Simulation summary

formula	symmetry	theory	enthalpy of formation [eV per atom]	experiment
K2MoF5	P212121	r²SCAN+U	-2.98	-
Cu24 P1 Se32 Ta7	P-43m	HSEsol	-0.58	-
Ag3 Bi2 Rb3	R-3m	r²SCAN+rVV10	-0.30	-
Ag2MgSiTe4	I-4	r²SCAN	-0.34	-
Ca2HgZnS4	I-42m	r²SCAN	-1.32	-
As4 Hg1 In2 Si1	I-42m	HSE06+D3	-0.16	-
O1 Sc4	Cmce	r²SCAN	-1.27	-
ordered Ga0.75Al0.25P	I-42m	r²SCAN	-0.57	-
Co8 Ni3	C2/m	r²SCAN	0.00	-
Ag16 B8 Ga8 S31 Se1	P1	r²SCANh	-0.51	-
C8 F12 Pt1 S4	P21/c	r²SCAN+D4	-1.10	-
Al1 Pd8	I4/mmm	r²SCAN	-0.30	-
Ga2 Sb1 Se1	I41/amd	r²SCAN+rVV10	-0.21	-
Al7 Mg6	R-3m	r²SCAN	-0.01	-
ordered ZnTe0.25Se0.75	Pmm2	r²SCAN+rVV10	-0.74	-
Ba2 S5 Sb2	Pca21	r²SCAN+rVV10	-1.32	-
wurtz-stannite Cu2CdSiS4	-	r²SCAN+rVV10	-0.64	-
Hf4 N8 Y3	C2/m	r²SCAN	-1.82	-
I8 La6 Sb1	R-3	r²SCAN+rVV10	-1.51	-
Cd5 Sr6	Immm	r²SCAN	-0.28	-
Co2TaTe2	Pbam	r²SCAN+rVV10	-0.25	-
Mg1 Si23	Pm-3n	r²SCAN	0.12	-
Ag2 Ba1	Imma	r²SCAN	-0.28	-
keatite (SiO2)	-	r²SCAN+rVV10	-3.04	SiO2 (cristobalite): formation enthalpy -909.5 kJ/mol (298 K, marked uncertain)